Computed values

Crystal & Space group & Case & Method & Remark & Result \\
\hline
Y-Zn-In compound Y2Zn6In & P-3m1, #164 & - & r2SCAN+SOC & doubtful: it includes the strain energy of another functional's geometry & formation energy -0.36 eV/atom \\
Sc-Cu-Au-Sn compound ScCu2Au2Sn & Imm2, #44 & - & optB88-vdW & - & formation energy -0.26 eV/atom \\
Si3C & P3m1, #156 & - & DFT (PBEsol) & - & bulk resistivity at room temperature 57.5 micro-ohm cm \\
Nb-Ga compound NbGa & Cmcm, #63 & ε_biax = -0.5% in the (010) plane & DFT (PBEsol) & - & frequency of the lowest Γ-point optical mode (negative values denote imaginary frequencies) 94.49 cm^-1 \\
kotulskite (PdTe) & P63/mmc & -2.25% uniaxial strain along [0001] & hybrid DFT (HSE06) & - & density of states N(E) averaged over approximately EF ± 0.2 eV 0.386 states/eV per atom; mean carrier speed at the Fermi energy 6.965 10⁵ m/s; energy difference ΔE with respect to the unstrained lattice 4.050 meV per atom; uniaxial stress (tension positive) -2.811 GPa \\
WRu2Cu & Cmcm & - & DFT (r2SCAN) & - & electron-phonon coupling strength λ 0.416; mean free path of electrons at 300 K 3.570 nm \\
WMoPt2 & P4/mmm & - & DFT (r2SCAN) & - & frequency of the lowest Γ-point optical mode (negative values denote imaginary frequencies) 91.65 cm^-1 \\
CaS3 (calcium sulfide) & Aea2, #41 & - & DFT-LDA & - & harmonic mean of the directional hole effective masses 0.559 m_0 \\